First-principles data

Calculations on Na4CuTeO6 (space group C2/c) with DFT-r2SCAN yield an electron band mass of 8.00 m_e.

Calculations on C11H8N3NiS4 (space group P-1) with r²SCAN+rVV10 yield an electron band mass of 22.00 m_e.

With DFT-r2SCAN, we obtain for Mn6AlGe (space group P4/mmm) a Ge 4p orbital occupancy per atom of 3.6 and a centroid of the occupied Ge 4p PDOS (EF = 0) of -3.87 eV.

With DFT-r2SCAN, we obtain for Cu2MgSbS4 (space group I-42m) an atomic volume of 21.3 Å³ per atom.